Calculated properties

r2SCAN predicts that an N dangling bond (backed by two Si) with S in place of the N near the interface of Si4O5N2 on Si(001) (4.5 angstroms inside the Si₄O₅N₂ (amorphous) from interface 2) (remark: one site in one model; not checked against measurements) has a passivation reaction energy (negative if exothermic) exchanging atoms with orthorhombic S8 and N2 molecules (Fermi level at mid-gap of Si) of -0.88 eV.
HSE06 gives an N dangling bond (backed by two Si) with S in place of the N near the interface of SiO2 on Si3N4 (6.0 angstroms inside the Si₃N₄ (amorphous) from interface 2) (remark: one site in one model; not checked against measurements) a passivation reaction energy (negative if exothermic) exchanging atoms with orthorhombic S8 and N2 molecules (Fermi level at mid-gap of amorphous Si3N4) of -0.04 eV.